Simulation summary

When oxygen-vacancy–hydrogen complex near the interface of an amorphous Al₂O₃ film on amorphous InGa₃Zn₂O₈ (z = 4.9 Å into amorphous InGa₃Zn₂O₈, with z = 0 at interface 1) is calculated with hybrid DFT (HSE06) (remark: one site in one model; a lower structure may be missing; the passivant doesn't stay bonded at the defect; includes a wider rearrangement of the stack; its depth differs with its charge; not checked against measurements), the binding energy (positive if bound) relative to interstitial H 5.5 Å into the amorphous InGa₃Zn₂O₈, Fermi level at the VBM of amorphous InGa₃Zn₂O₈ is -0.02 eV and the binding energy (positive if bound) relative to interstitial H 5.5 Å into the amorphous InGa₃Zn₂O₈, Fermi level at mid-gap of amorphous InGa₃Zn₂O₈ is -0.02 eV.